Within r2SCAN, AuPd3La2Si4 (P-4m2, #115) is found to have a states at Fermi level with spin-orbit coupling of 0.40 per eV per atom.
Within r2SCAN, HfSbH (P-6m2) is found to have a states at Fermi level with spin-orbit coupling of 0.003 per eV per atom.
Within r2SCAN, Mg16WAl12 (R3m) is found to have a states at Fermi level with spin-orbit coupling of 0.36 per eV per atom and a cohesive energy with spin-orbit coupling of 2.65 eV/atom.
Within r2SCAN, LaAuIn5 (P4/mmm) is found to have a states at Fermi level with spin-orbit coupling of 0.38 per eV per atom.